AsBa4O14Sb3 in C2/m by SevenNet-l3i5 (machine-learned potential) -> elastic Debye temperature 452.6 K
Ag2SiS3 in Cmc21 by MACE-MPA-0 (machine-learned potential) -> elastic Debye temperature 211.2 K
Br5ClSTl2 in I4mm by LC-ωPBE -> elastic Debye temperature 132.6 K
AsBeCs in P-6m2 by PET-MAD-S 1.6 (machine-learned potential) -> elastic Debye temperature 280.2 K